1. B1 C1 Ru2 Y4 Zn2 in P4/mmm, periodic 1/1 multilayer: WC electronic DOS in a window of about ±0.4 eV centered on the Fermi energy 0.489 states/eV per atom
2. Ir6 Nb1 W1 in P-6m2, periodic 1/1 multilayer: hybrid DFT (HSE06) electronic DOS in a window of about ±0.4 eV centered on the Fermi energy 0.362 states/eV per atom
3. C1 Co1 Fe1 in P2/m, periodic 1/1 multilayer: r2SCAN+SOC electronic DOS in a window of about ±0.4 eV centered on the Fermi energy 0.786 states/eV per atom, largest on-site spin moment 2.028 μ_B, maximum absolute site-resolved orbital moment m_orb 0.031 μ_B
4. rock-salt ZrN in Fm-3m: mBEEF electronic DOS in a window of about ±0.4 eV centered on the Fermi energy 0.319 states/eV per atom
5. Al1 Cu1 Pd2 in P4/mmm, periodic 1/1 multilayer: DFT-PBEsol electronic DOS in a window of about ±0.4 eV centered on the Fermi energy 0.204 states/eV per atom
6. AgAuIn4 in P-6m2, 3 + 3 superlattice: HSE12s (remark: doubtful: differences from other cells or methods may come from unequal k-meshes, smearings or other settings) electronic DOS in a window of about ±0.4 eV centered on the Fermi energy 0.312 states/eV per atom
7. Ag1 Ni1 in Cmmm: WC electronic DOS in a window of about ±0.4 eV centered on the Fermi energy 1.121 states/eV per atom, electron spin polarization in an energy window around EF -49.68 %, largest on-site spin moment 0.491 μ_B
8. Cu3 Ni1 Pd4 in P4/mmm: DFT (r2SCAN) electronic DOS in a window of about ±0.4 eV centered on the Fermi energy 0.676 states/eV per atom, electron spin polarization in an energy window around EF -43.04 %, largest on-site spin moment 1.121 μ_B, orbital part of the moment on the most strongly magnetic element 0.096 μ_B